{"compound": "TaCuAl10", "space_group": "R-3, no. 148", "system": "uniaxial [0001] strain of +1%", "method": "EAM (force field)", "remark": "doubtful: it relaxed to a cell whose proportions differ from the given one's by over 8%", "mean atomic volume [Å³/atom]": 16.5}
{"compound": "TaNbO5", "space_group": "Pm, no. 6", "system": "at a pressure of 4.5 GPa", "method": "PET-MAD-S 1.6+D3(BJ) (machine-learned potential)", "mean atomic volume [Å³/atom]": 13.4}